crystal	system	method	remark	result
GeH4/Ti(0001), clean surface	coverage 0.84 per nm², reacted: split into GeH (on Ti) and 3 × H (on Ti), 3 Ge-H bonds opened	r²SCAN+rVV10	the slab's magnetism is unchecked; the slab's magnetism is probably much exaggerated	adsorbate-induced work function change 0.20 eV; magnitude of the net Hirshfeld spin moment on the adsorbate 0.01 μ_B
amorphous indium-zinc oxide (1:3 In:Zn)	In atom (bonded to 6 O at 2.10 to 2.37 Å), quenched structure 6, no defects	r2SCAN	such values missed their lab check, which had only other elements; a learned potential made the glass; the sign means little, as η is near 1	¹¹⁵In quadrupolar coupling constant C_Q 239 MHz; electric-field-gradient (EFG) asymmetry η 0.93
aqueous [Cr(C2H8N2)(OH)(H2O)3]²⁺	octahedral, quartet, ligand bound by 2 amine N; ligand, in any protonation state: ethylenediamine	B3LYP-D4/C-PCM with no outer waters	-	highest normal-mode frequency (harmonic) 3806 cm⁻¹
monoclinic HfO2	(Sc_Hf + Sn_Hf) complex, charge 0, spin 1/2, about C1 symmetry, nucleus: Sn with 7 O at 2.03 to 2.42 Å, part of the defect, 5.83 Å from the atom with the most spin	r²SCAN on HSE06 geometries	the isotropic part lacks core polarization	isotropic ¹¹⁹Sn hyperfine coupling constant A_iso 6.99 MHz; A_dip(¹¹⁹Sn) (A∥ = A_iso + 2A_dip) -0.13 MHz